Within r2SCAN+U, Ca2NiTeO6 (P21/c) is found to have a Pugh's ductility index (B/G) of 2.05, a speed of longitudinal sound waves of 6.93 km/s, a transverse acoustic velocity of 3.77 km/s, a mean sound speed of 4.20 km/s, a Debye temperature of 553 K and a κ_ph,min of 1.6 W m⁻¹ K⁻¹.
Within DFT (r2SCAN), NaTi₂P₃O₁₂ (R-3c, no. 167) is found to have a Pugh's ductility index (B/G) of 1.93, a speed of longitudinal sound waves of 8.27 km/s, a transverse acoustic velocity of 4.58 km/s, a mean sound speed of 5.10 km/s, a Debye temperature of 650 K and a κ_ph,min of 1.8 W m⁻¹ K⁻¹.
Mg₁₀Si₃O₁₄F₄ (Pnnm, no. 58) was studied in DFT (r2SCAN), where its Pugh's ductility index (B/G) equals 1.54, its speed of longitudinal sound waves equals 9.10 km/s, its transverse acoustic velocity equals 5.37 km/s, its mean sound speed equals 5.95 km/s, its Debye temperature equals 829 K and its κ_ph,min equals 2.4 W m⁻¹ K⁻¹.
Within DFT (r2SCAN), NiV₆Sb (Pm-3, no. 200) (remark: metallic, and in good metals electrons carry most of the heat) is found to have a Pugh's ductility index (B/G) of 2.10, a speed of longitudinal sound waves of 6.49 km/s, a transverse acoustic velocity of 3.50 km/s, a mean sound speed of 3.91 km/s, a Debye temperature of 486 K and a κ_ph,min of 1.3 W m⁻¹ K⁻¹.
Within r2SCAN+rVV10, BaTeF (C2/m, no. 12) is found to have a Pugh's ductility index (B/G) of 1.94, a speed of longitudinal sound waves of 3.43 km/s, a transverse acoustic velocity of 1.89 km/s, a mean sound speed of 2.11 km/s, a Debye temperature of 208 K and a κ_ph,min of 0.44 W m⁻¹ K⁻¹.
Within DFT (r2SCAN), Ir₂RhBa₄O₁₀ (Cmc2₁, no. 36) is found to have a Pugh's ductility index (B/G) of 2.23, a speed of longitudinal sound waves of 4.64 km/s, a transverse acoustic velocity of 2.46 km/s, a mean sound speed of 2.75 km/s, a Debye temperature of 333 K and a κ_ph,min of 0.88 W m⁻¹ K⁻¹.
GaZn₄Sc₅ (P4/mmm, no. 123) was studied in DFT (r2SCAN) (remark: metallic, and in good metals electrons carry most of the heat), where its Pugh's ductility index (B/G) equals 1.65, its speed of longitudinal sound waves equals 5.49 km/s, its transverse acoustic velocity equals 3.18 km/s, its mean sound speed equals 3.53 km/s, its Debye temperature equals 397 K and its κ_ph,min equals 0.94 W m⁻¹ K⁻¹.
SnAg₂BaSe₂S₂ (C2, no. 5) was studied in r2SCAN+rVV10, where its Pugh's ductility index (B/G) equals 2.47, its speed of longitudinal sound waves equals 3.35 km/s, its transverse acoustic velocity equals 1.72 km/s, its mean sound speed equals 1.92 km/s, its Debye temperature equals 193 K and its κ_ph,min equals 0.43 W m⁻¹ K⁻¹.
Zn₂Au₄Sr₃ (C2/m, no. 12) was studied in DFT (r2SCAN) (remark: metallic, and in good metals electrons carry most of the heat), where its Pugh's ductility index (B/G) equals 2.59, its speed of longitudinal sound waves equals 3.09 km/s, its transverse acoustic velocity equals 1.56 km/s, its mean sound speed equals 1.75 km/s, its Debye temperature equals 179 K and its κ_ph,min equals 0.41 W m⁻¹ K⁻¹.
ZnZr₄Sc₅ (P4/mmm, no. 123) was studied in DFT (r2SCAN) (remark: metallic, and in good metals electrons carry most of the heat), where its Pugh's ductility index (B/G) equals 1.86, its speed of longitudinal sound waves equals 5.08 km/s, its transverse acoustic velocity equals 2.84 km/s, its mean sound speed equals 3.17 km/s, its Debye temperature equals 333 K and its κ_ph,min equals 0.75 W m⁻¹ K⁻¹.
C₂₀H₁₇N₃O₃ (P1, no. 1) was studied in r2SCAN+rVV10, where its Pugh's ductility index (B/G) equals 3.17, its speed of longitudinal sound waves equals 3.67 km/s, its transverse acoustic velocity equals 1.73 km/s, its mean sound speed equals 1.95 km/s, its Debye temperature equals 275 K and its κ_ph,min equals 0.89 W m⁻¹ K⁻¹.
Ba2CaAl2Ge2 (Immm) was studied in DFT (r2SCAN) (remark: metallic, and in good metals electrons carry most of the heat), where its Pugh's ductility index (B/G) equals 1.61, its speed of longitudinal sound waves equals 3.99 km/s, its transverse acoustic velocity equals 2.33 km/s, its mean sound speed equals 2.58 km/s, its Debye temperature equals 248 K and its κ_ph,min equals 0.50 W m⁻¹ K⁻¹.
Al₈PtY₂ (P4/mmm, no. 123) was studied in DFT (r2SCAN) (remark: metallic, and in good metals electrons carry most of the heat), where its Pugh's ductility index (B/G) equals 1.35, its speed of longitudinal sound waves equals 6.24 km/s, its transverse acoustic velocity equals 3.81 km/s, its mean sound speed equals 4.21 km/s, its Debye temperature equals 473 K and its κ_ph,min equals 1.1 W m⁻¹ K⁻¹.
Within DFT (r2SCAN), Al₄Ga₃PdCa₂ (P-4m2, no. 115) (remark: metallic, and in good metals electrons carry most of the heat) is found to have a Pugh's ductility index (B/G) of 1.99, a speed of longitudinal sound waves of 5.29 km/s, a transverse acoustic velocity of 2.90 km/s, a mean sound speed of 3.24 km/s, a Debye temperature of 358 K and a κ_ph,min of 0.85 W m⁻¹ K⁻¹.
Zn₂Nb₄C (Fd-3m, no. 227) was studied in DFT (r2SCAN) (remark: metallic, and in good metals electrons carry most of the heat), where its Pugh's ductility index (B/G) equals 2.20, its speed of longitudinal sound waves equals 6.24 km/s, its transverse acoustic velocity equals 3.32 km/s, its mean sound speed equals 3.71 km/s, its Debye temperature equals 448 K and its κ_ph,min equals 1.2 W m⁻¹ K⁻¹.
Within DFT (r2SCAN), In₃CuSc₈ (P6₃mc, no. 186) (remark: metallic, and in good metals electrons carry most of the heat) is found to have a Pugh's ductility index (B/G) of 1.71, a speed of longitudinal sound waves of 5.18 km/s, a transverse acoustic velocity of 2.97 km/s, a mean sound speed of 3.30 km/s, a Debye temperature of 350 K and a κ_ph,min of 0.78 W m⁻¹ K⁻¹.
Within DFT (r2SCAN), WO₃ (Cmcm, no. 63) is found to have a Pugh's ductility index (B/G) of 2.30, a speed of longitudinal sound waves of 6.03 km/s, a transverse acoustic velocity of 3.16 km/s, a mean sound speed of 3.54 km/s, a Debye temperature of 437 K and a κ_ph,min of 1.2 W m⁻¹ K⁻¹. In the lab, WO3 (phase not stated) shows a Debye temperature of 380 K (1 to 55 K, calorimetric, heat capacity).
CuPd₂Mg₄ (R-3m, no. 166) was studied in DFT (r2SCAN) (remark: metallic, and in good metals electrons carry most of the heat), where its Pugh's ductility index (B/G) equals 2.97, its speed of longitudinal sound waves equals 4.62 km/s, its transverse acoustic velocity equals 2.23 km/s, its mean sound speed equals 2.50 km/s, its Debye temperature equals 287 K and its κ_ph,min equals 0.75 W m⁻¹ K⁻¹.
Within r2SCAN+rVV10, MgGaAlTe4 (I-4) is found to have a Pugh's ductility index (B/G) of 1.87, a speed of longitudinal sound waves of 3.42 km/s, a transverse acoustic velocity of 1.91 km/s, a mean sound speed of 2.12 km/s, a Debye temperature of 199 K and a κ_ph,min of 0.40 W m⁻¹ K⁻¹.
Within DFT (r2SCAN), AuNiSb₄ (P2₁/c, no. 14) (remark: metallic, and in good metals electrons carry most of the heat) is found to have a Pugh's ductility index (B/G) of 1.96, a speed of longitudinal sound waves of 4.06 km/s, a transverse acoustic velocity of 2.24 km/s, a mean sound speed of 2.49 km/s, a Debye temperature of 262 K and a κ_ph,min of 0.59 W m⁻¹ K⁻¹.
Within DFT (r2SCAN), CuS₃O₉ (Cc, no. 9) is found to have a Pugh's ductility index (B/G) of 2.98, a speed of longitudinal sound waves of 4.30 km/s, a transverse acoustic velocity of 2.07 km/s, a mean sound speed of 2.33 km/s, a Debye temperature of 290 K and a κ_ph,min of 0.82 W m⁻¹ K⁻¹.
ATO-type AlPO₄ was studied in DFT (r2SCAN), where its Pugh's ductility index (B/G) equals 1.39, its speed of longitudinal sound waves equals 4.33 km/s, its transverse acoustic velocity equals 2.62 km/s, its mean sound speed equals 2.90 km/s, its Debye temperature equals 332 K and its κ_ph,min equals 0.79 W m⁻¹ K⁻¹. Measurements on AlPO4 (α-quartz type, P3121) find a longitudinal speed of sound of 5.29 km/s (298 K, Hill average from single-crystal constants, ultrasonic pulse), a transverse speed of sound of 3.55 km/s (298 K, Hill average from single-crystal constants, ultrasonic pulse) and a Debye temperature of 492.5 K (298 K, from elastic constants, ultrasonic pulse).
Within DFT (r2SCAN), Co₄TaSc₃ (P4/mmm, no. 123) (remark: metallic, and in good metals electrons carry most of the heat) is found to have a Pugh's ductility index (B/G) of 1.65, a speed of longitudinal sound waves of 5.48 km/s, a transverse acoustic velocity of 3.17 km/s, a mean sound speed of 3.52 km/s, a Debye temperature of 422 K and a κ_ph,min of 1.1 W m⁻¹ K⁻¹.
YWO4 (C2) was studied in r2SCAN+U, where its Pugh's ductility index (B/G) equals 2.17, its speed of longitudinal sound waves equals 5.88 km/s, its transverse acoustic velocity equals 3.14 km/s, its mean sound speed equals 3.51 km/s, its Debye temperature equals 454 K and its κ_ph,min equals 1.3 W m⁻¹ K⁻¹.